| crystal | symmetry | system | method | result |
|---|---|---|---|---|
| SnCr2Nb6 | Imm2 | +3% biaxial strain in the (001) plane | WC | density of states within about 0.2 eV of the Fermi energy 1.118 states/eV per atom |
| Mo3W4Nb2 | P-3m1 | - | SevenNet-0 (machine-learned potential) | E_form -0.1 eV per atom |